Computed values

MACE-MPA-0 (machine-learned potential) predicts that trigonal lead magnesium sulfide PbMg₂S₃ (P3m1) has a lowest optical-branch frequency at the BZ center (negative for an imaginary mode) of 25.27 cm^-1.
SevenNet-0 (machine-learned potential) gives rhombohedral CdCr₂GeO₆ (R3) a lowest optical-branch frequency at the BZ center (negative for an imaginary mode) of 89.79 cm^-1.
PET-OMat-S (machine-learned potential) gives rhombohedral silver chromium telluride AgCrTe₂ (R-3m) a lowest optical-branch frequency at the BZ center (negative for an imaginary mode) of 46.51 cm^-1.
PET-OMAD-S (machine-learned potential) gives orthorhombic zirconium aluminum nitride ZrAl₂N (Cmmm) a lowest optical-branch frequency at the BZ center (negative for an imaginary mode) of 168.8 cm^-1.
LDA gives tetragonal Ti-W-Al compound Ti₂WAl (P4/mmm) a lowest optical-branch frequency at the BZ center (negative for an imaginary mode) of 193.4 cm^-1.
GAM predicts that tetragonal Nb-Pt-Ni compound NbPt₂Ni (I4/mmm) has a lowest optical-branch frequency at the BZ center (negative for an imaginary mode) of 124.8 cm^-1.
MACE-MPA-0+D3(BJ) (machine-learned potential) predicts that tetragonal copper cadmium aluminum telluride CuCd₂AlTe₄ (I-42m) has a lowest optical-branch frequency at the BZ center (negative for an imaginary mode) of 37.89 cm^-1.
MACE-MPA-0+D3(BJ) (machine-learned potential) gives triclinic As₄O₇Se (P-1) a lowest optical-branch frequency at the BZ center (negative for an imaginary mode) of 39.65 cm^-1.
SevenNet-l3i5+D3(BJ) (machine-learned potential) gives β-indium(II) selenide (P6₃/mmc) (+1% (0001) biaxial strain) a lowest optical-branch frequency at the BZ center (negative for an imaginary mode) of 17.26 cm^-1.
rVV10 predicts that C6H10O3 (P32) (at 2 GPa) has a lowest optical-branch frequency at the BZ center (negative for an imaginary mode) of 40.26 cm^-1.
PET-OMAD-S (machine-learned potential) gives rhombohedral cobalt palladium nitride CoPdN₃ (R3c) a lowest optical-branch frequency at the BZ center (negative for an imaginary mode) of 197.0 cm^-1.
PBEsol predicts that orthorhombic cadmium tin sulfide Cd₂SnS₃ (Immm) has a lowest optical-branch frequency at the BZ center (negative for an imaginary mode) of 54.18 cm^-1.